* triclinic NiRuWNb in P-1, no. 2: r²SCAN density of states within about 0.4 eV of the Fermi level 0.715 states/eV per atom, highest zone-centre vibration of the computed cell 255.9 cm⁻¹